{"compound": "Fe7Ni", "space_group": "R-3m, No. 166", "method": "SevenNet-l3i5 (machine-learned potential)", "volume [Å^3/atom]": 12}
{"compound": "SrYAl4", "space_group": "F-43m", "method": "PET-OMAD-S (machine-learned potential)", "heat of formation [eV/atom]": -0.4}
{"compound": "V3GaO8", "space_group": "Cm", "system": "-3.6% uniaxial strain along [010], other dimensions held", "method": "PBEsol+DMFT", "largest lasting magnetic moment of any d shell in the paramagnetic regime [Bohr magnetons]": 0.962, "largest instantaneous d-shell moment m_inst [Bohr magnetons]": 1.693}
{"compound": "FeCo2Ga4", "space_group": "I4/mmm, No. 139", "method": "HISS", "remark": "doubtful: the cell isn't fully relaxed", "calculated E_g [eV]": 0.0}